[DFT (r2SCAN)] TiSiO4 in I-4m2 (remark: doubtful: it includes the strain energy of another functional's geometry): energy of mixing ΔE_mix (reference states: TiO2 and SiO2, both in space group I41/amd) = 50.64 meV/atom